Computed values

Formula & Space group & Functional & ΔH$_f$ [eV/atom] \\
\hline
FeSr$_2$I$_6$ & No. 225 & LDA & -1.31 \\